{"formula": "tetragonal Cu₂InAlTe₄", "sg": "I-4", "xc": "DFT-HSE06", "ΔE_f [eV per atom]": -0.47}